According to DFT-PBEsol, a 2-atom W cluster on β-Si3N4(10-10) with 4.5 NH2 and 4.5 NH per nm² (most stable structure located, not reacted with the substrate) (remark: the same calculation in r2SCAN+rVV10 missed its lab check; may include a change of the surface itself) has an energy per metal atom referenced to the bulk phase of the metal of 5.25 eV and an average binding energy per atom of the supported cluster, free-atom reference (positive = bound) of 3.89 eV.
At the r2SCAN ΔSCF level, a bismuth–carbon defect pair (Bi_Si–C_i) in silicon (charge +1, atom: Si with 1 C at 1.77 Å, 2 Si at 2.31 Å and 1 Bi at 2.76 Å, 1.8 Å from the defect) (remark: such values missed their lab check; one k-point can split like atoms by about 0.3 eV; the frozen core may make Si's shifts 10 to 20% too large) shows a Si 2p core-level shift (CLS) referenced to the ideal bulk crystal of 0.69 eV, an initial-state Si 2p binding-energy shift with respect to the pristine crystal of 0.66 eV and a final-state contribution to the Si 2p core-level shift relative to the perfect crystal of 0.03 eV.
At the HSE06-D3//r2SCAN+rVV10 level, InMe3 adsorbed on fluorinated wurtzite ZnO(10-10), with 11.9 F per nm² (coverage 0.75 per nm², reacted: split into InC2H6 (on F and O) and CH3 (on Zn), 1 In-C bond opened) (remark: not checked against measurements; the surface is metastable, as it has a lower form; other products may be lower) shows a reactive adsorption energy from the gas (negative if exothermic) of -1.64 eV.
At the r2SCAN+rVV10//rev-vdW-DF2 level, the fragmentation of the adsorbed aluminum amidinate Al(Me-amd)(CH3) into Al(Me-amd)* + CH3* on NiAl(110) terminated by a layer of aluminum and nickel atoms (Me-amd: N,N'-dimethylacetamidinate) (remark: the same calculation in rev-vdW-DF2 missed its lab check) shows an intrinsic activation energy of the surface step, from the adsorbed reactant of 0.82 eV.
According to r2SCAN+rVV10, P21/c HfO2 with 12.5% of the cations replaced by Si (zero pressure, one Hf28Si4O64 SQS) (remark: not checked against measurements; the monoclinic phase is strongly distorted) has a calculated bandgap energy (counting any defect levels) of 4.70 eV.
At the ωB97M-V/SMD//B3LYP-D4 level, Si–O bond cleavage in SiF3-OSi(OH)3 (a cluster model of SiO2) by NH3 in aqueous solution (1 M etchant, 3 more waters treated explicitly, associative channel) (remark: this method missed its lab check) shows an electronic energy of INT3 (adduct) relative to the separated reactants of -76.8 kJ mol⁻¹, an electronic energy of the fourth transition state (hydrogen transfer) relative to the isolated reactants of -76.4 kJ mol⁻¹, an electronic energy change from the separate reactants to the fourth intermediate (adduct) of -79.2 kJ mol⁻¹, an electronic energy ΔE of transition state 5 (Si–O scission) with respect to the free reactants of -71.5 kJ mol⁻¹ and an electronic energy of the exit-channel complex relative to the separated-reactant asymptote of -82.1 kJ mol⁻¹.
According to DFT (LDA), calcium- and titanium-codoped wurtzite AlN, with 8.33% and 8.33% of cation sites occupied, respectively ((0001) film, +1% biaxial strain, one Al40Ca4Ti4N48 SQS) (remark: not checked against measurements) has a static relative permittivity εr normal to c at constant strain of 9.56 and a low-frequency dielectric constant for E ∥ c, clamped cell of 12.20.
At the r2SCAN + a Boltzmann size-effect model level, TiAl3-type HfGa3 (no grain boundaries, completely diffuse surface scattering, orientation average) (remark: not checked against measurements; its bulk resistivity comes from a calculation that missed its lab check) shows a thin-film resistivity at 295 K and 5 nm thickness of 25.3 micro-ohm cm, a thin-film resistivity at 295 K and 10 nm thickness of 18.6 micro-ohm cm, a thin-film resistivity at 295 K and 20 nm thickness of 15.0 micro-ohm cm and a thin-film resistivity at 295 K and 50 nm thickness of 12.8 micro-ohm cm.
At the r2SCAN with semicore states level, an O atom (bonded to 1 Ga and 2 Zn at 1.80 to 1.97 Å) in amorphous gallium-zinc oxide (5:1 Ga:Zn) (pristine structure from quench run 1) (remark: such values missed their lab check; a learned potential made the glass) shows a nuclear quadrupole coupling constant C_Q of ¹⁷O of 4.56 MHz.
At the CCSD(T)//ωB97X-D3(BJ) level, cleavage of the TaHCl2–H bond in gas-phase TaH2Cl2 (remark: not checked against measurements) shows a bond dissociation energy at 0 K of 2.97 eV.
According to DD-RSH-CAM, W on Si's site in Si2ON2 (Cmc21) (remark: spin-orbit coupling matters here, and is left out; less sure for a partly filled d or f shell; the host's gap may be too wide) has a (-2/-3) charge transition level above the VBM of 6.27 eV and a (-2/-3) charge transition level below the CBM of 1.84 eV.
According to r2SCAN+rVV10//rev-vdW-DF2, splitting of chemisorbed SiH3Cl into adsorbed SiH3 and a chlorine adatom on Si-terminated NbSi2(10-12) (remark: the same calculation in rev-vdW-DF2 missed its lab check) has an intrinsic activation energy of the surface step, from the adsorbed reactant of 0.23 eV and an apparent activation energy relative to the gas-phase reactant of -0.80 eV.
According to PBEsol + Boltzmann transport with a constant mean free path, molybdenum borosilicide (I4/mcm, No. 140) (r2SCAN-optimized geometry) (remark: not checked against measurements) has a transverse orbital magnetoresistance Δρ/ρ at Bλ = 100 T nm (averaged over three axes) of 4.6 %, a transverse orbital magnetoresistance Δρ/ρ at Bλ = 1000 T nm (averaged over three axes) of 63 %, an orbital contribution to the longitudinal magnetoresistance at Bλ = 100 T nm, averaged over x, y and z of 2.5 % and an orbital contribution to the longitudinal magnetoresistance at Bλ = 1000 T nm, averaged over x, y and z of 26 %.
At the scalar-relativistic CCSD(T) level, a pair of neutral Ne and Ca atoms in vacuum (zero of energy at infinitely separated atoms, lowest electronic state obtained) (remark: not checked against measurements) shows an interaction energy at a separation of 0.125 Å of 10095.8 eV, an interaction energy at a separation of 0.15 Å of 7398.9 eV, an interaction energy at a separation of 0.2 Å of 4295.5 eV, an interaction energy at a separation of 0.25 Å of 2690.2 eV, an interaction energy at a separation of 0.3 Å of 1801.0 eV and an interaction energy at a separation of 0.35 Å of 1277.9 eV.
At the optB86b-vdW on r2SCAN geometries level, interstitial silicon diffusion in Ta4N5 (I4/m, No. 87) (remark: not checked against measurements) shows a 3D migration barrier of 4.61 eV and a highest saddle-point energy along the Si diffusion path relative to bulk Si of 6.98 eV.
According to DFT-r2SCAN, cobalt disilicide (Fm-3m, No. 225) (fluorite structure, [100] tension at a constant hydrostatic pressure of 4 GPa, other stress components relaxed, stress and strain relative to the hydrostatic state) (remark: run without spin, though a magnetic state lies lower at the highest stress) has an interatomic distance for the most elongated Si–Si neighbor pair under 12.5% tensile strain of 2.969 angstrom.
At the DFT-r2SCAN level, an O vacancy holding one H (charge +1) in amorphous InGaZnO4 quenched at 3 K/ps (remark: not checked against measurements; a learned potential made the glass; without the cell's charged background, about 0.2 eV higher per unit of positive charge; with the core hole its sign may differ; some sites include a lasting rearrangement of the glass) shows an initial-state ΔEB(O 1s) (mean for the defect's O neighbors within 4 Å, referenced to the same atoms in the defect-free cell, averaged over 21 sites) of 0.09 eV, an O 1s core-level shift ΔEB in the initial-state approximation, averaged over all O within 4 Å of the defect and referenced to those atoms without the defect (lowest value among 21 sites) of -0.07 eV and an initial-state O 1s core-level shift (CLS) in binding energy, averaged over O within a 4 Å radius of the defect versus the same atoms in the pristine host, highest among 21 defect sites of 0.27 eV.
At the rev-vdW-DF2 level, the dissociation of BOC(CH3)(CHC(CH3)(O))* into acac* and B* on Ru(10-11) (acac: acetylacetonate) (remark: the barrier may be too low, as DFT didn't follow the whole path) shows a breaking B-O bond distance at the TS of 2.06 angstrom, a magnitude of the imaginary vibrational wavenumber at the saddle point, slab kept rigid of 114 cm^-1, a net atomic Bader charges summed over the adsorbate in the transition state of -0.91 e and a change in forward activation energy on including zero-point energy of -0.04 eV.
According to optB88-vdW//r2SCAN+rVV10, the reaction F* + RuO4 → RuO4F* (bound by one of its O in the place of that F) on a-Al2O3 with 7.2 F/nm² (supercell area of 1.11 nm²) (remark: not checked against measurements; one patch of a glass that a learned potential made; the slab has a lower form) has an energy of the adsorbed products relative to the separated reactants of -0.17 eV.
At the DFT-r2SCAN level, an O atom (bonded to 3 In; 2.63 Å from the defect) at interstitial H (charge -1; as H on metal; nearest metals Zn at 1.6 Å, In at 2.1 Å, In at 3.1 Å, In at 3.6 Å and Zn at 3.6 Å) in amorphous indium-zinc oxide (2:1 In:Zn) (remark: not checked against measurements; a learned potential made the glass; usually not the lowest form at this charge; without the cell's charged background, about 0.2 eV higher per unit of positive charge; with the core hole its sign may differ) shows an initial-state O 1s core-level shift (CLS) from the mean O binding energy in the defect-free film of -0.82 eV and an O 1s binding energy shift without final-state effects, relative to the same atom in the absence of the defect of -0.33 eV.
At the r2SCAN+rVV10//rev-vdW-DF2 level, the reaction Al(iPr-amd)Cl2* → AlCl2* + iPr-amd* on Al-terminated θ-CuAl2(001) (iPr-amd: N,N'-diisopropylacetamidinate) (remark: this method puts whole depositions too far uphill) shows a reaction energy at infinite separation of the adsorbed species of 0.15 eV.
According to B3LYP-D4/C-PCM, the intermediate in the aqueous cleavage of the Ga-P bond of Ga(OH)2(H2O)-PH2 (a cluster model of GaP) by OH⁻ (4 further explicit waters, etchant at 1 mol/L, hydrolysis; at this point: with the bond broken and no new group other than water on the metal) has a Ga(central)–P(leaving) bond length of 4.112 angstrom.
At the DFT-r2SCAN level, an O vacancy near the interface of amorphous Al2O3 on amorphous InGaZnO4 (5.1 Å into the amorphous Al2O3 from interface 1, at a site bonded to 4 Al, Fermi level at the VBM of amorphous InGaZnO4, against O2 molecules) (remark: one site in one model; not checked against measurements) shows a defect formation energy in charge state +1 of 4.27 eV and a defect formation energy in charge state 0 of 6.77 eV.
According to CCSD(T)//ωB97X-D3(BJ), the gas-phase dissociative electron attachment e⁻ + MoH2F → MoH2 + F⁻ (remark: not checked against measurements) has a thermochemical threshold at 0 K of 1.84 eV.